Calculations on W substituting for Ta (WTa) in tetragonal Ge2HfTa2Zr (space group I4mm, #107) (1-in-10 replacement) with rev-vdW-DF2 yield a DOS within ~0.4 eV of EF of 0.425 states/eV per atom.